Simulation summary

Within DFT-PBE, Li2HfWO6 (R3) (+4.5% shear strain between [0001] and [1-100]) (remark: doubtful) is found to have a hole mass (harmonic mean over directions) of 2.540 m_e.